Computed values

ordered W0.25Mo0.75N [P63mc] by DFT-PBEsol → lowest optical phonon at the zone centre (negative if imaginary) 16.66 cm⁻¹